compound	space group	case	theory	result
tetragonal Ca2HfO4	P4122, No. 91	-	DFT-r2SCAN	computed energy gap 4.97 eV
GaTi2VO8	Cmce	(001) surface, against: water	band alignment in G0W0 (on r²SCAN's bands)	G0W0 ionization potential 8.32 eV; EA (G0W0) 5.80 eV; E_CBM − E(H⁺/H₂) at pH 7 (G0W0, vacuum energy scale) -1.77 eV; E(O2/H2O) − E_VBM (G0W0, pH 7) 3.07 eV; G0W0 limiting driving force for water splitting at pH 7 -1.77 eV
cubic MnCo7	Fm-3m, No. 225	-	DFT-r2SCAN	largest atom-resolved magnetic moment 3.31 Bohr magnetons; net magnetization 2.07 T; unsigned degree of spin polarisation at E_F 57 %; ferromagnetic stabilization energy relative to the lowest competing magnetic order 123 meV per magnetic atom
trigonal K2SrO2	P-3m1, No. 164	-	r²SCAN+rVV10	formation energy from the elements -1.85 eV per atom